DFT results

Calculations on a Si–F defect pair (Si<sub>Hf</sub>–F<sub>O</sub>) in HfSiO<sub>4</sub> (hafnium orthosilicate) (#141) (charge 0, spin 1/2, about C1 symmetry, nucleus: O with 2 Si at 1.67 to 1.75 Å and 1 Hf at 2.25 Å, 1.75 Å from the atom with the most spin) with DFT-HSE06 yield a principal component of A(¹⁷O) with the smallest absolute value of -13.2 MHz, an intermediate-magnitude principal value of the ¹⁷O hyperfine tensor of -13.4 MHz, a ¹⁷O HFC principal value A<sub>ii</sub> (greatest in magnitude) of -31.8 MHz and a core contribution to the ¹⁷O Fermi contact term of 4.42 MHz.

With DFT-HSE06, we obtain for a H–Zn defect pair (H<sub>i</sub>–Zn<sub>Al</sub>) in alpha-aluminium oxide (#167) (charge -1, spin 1/2, about C3 symmetry, nucleus: O with 4 Al at 1.82 to 2.03 Å, 4.27 Å from the atom with the most spin, mean of 3 alike) (remark: this charge is never the stable one) a principal component of A(¹⁷O) with the smallest absolute value of -1.60 MHz, an intermediate-magnitude principal value of the ¹⁷O hyperfine tensor of -1.64 MHz, a ¹⁷O HFC principal value A<sub>ii</sub> (greatest in magnitude) of -2.96 MHz and a core contribution to the ¹⁷O Fermi contact term of 0.24 MHz.

Calculations on a vacancy–Mg defect pair (v<sub>O</sub>–Mg<sub>Zr</sub>) in m-zirconium oxide (charge +1, spin 1/2, on the O site with 3 Zr at a mean 2.09 Å, about C1 symmetry, nucleus: O with 1 Mg at 2.19 Å and 2 Zr at 2.21 to 2.31 Å, with the most spin) with DFT-HSE06 (remark: this charge is never the stable one) yield a principal component of A(¹⁷O) with the smallest absolute value of 79.5 MHz, an intermediate-magnitude principal value of the ¹⁷O hyperfine tensor of 80.9 MHz, a ¹⁷O HFC principal value A<sub>ii</sub> (greatest in magnitude) of -293 MHz and a core contribution to the ¹⁷O Fermi contact term of 107 MHz.

With DFT-HSE06, we obtain for N on O's site next to interstitial Li in α-quartz SiO2 (P3221) (charge -1, spin 1/2, about C1 symmetry, nucleus: O with 2 Si at 1.60 to 1.74 Å and 1 Li at 1.85 Å, 1.74 Å from the atom with the most spin) (remark: this charge is never the stable one) a principal component of A(¹⁷O) with the smallest absolute value of -159 MHz, an intermediate-magnitude principal value of the ¹⁷O hyperfine tensor of -161 MHz, a ¹⁷O HFC principal value A<sub>ii</sub> (greatest in magnitude) of -201 MHz and a core contribution to the ¹⁷O Fermi contact term of 7.99 MHz.